With r2SCAN meta-GGA, we obtain for ordered In₀.₇₅Al₀.₂₅P₀.₇₅As₀.₂₅ [Amm2] (P = 3 GPa) a computed energy band gap of 0.00 eV.
Calculations on ordered Sn₀.₅Si₀.₅O₂ [Imm2] (P = 7.5 GPa) with rigid-ion Morse (force field) yield a volume per atom of 18.1 A^3/atom.
Calculations on LiCuO [I4/mmm] with DFT (PBE) yield a computed min. direct gap of 1.749 eV.
With PET-MAD-S 1.6 (machine-learned potential), we obtain for TiTaMoSi₆ [P2] a formation energy per atom of -0.47 eV per atom.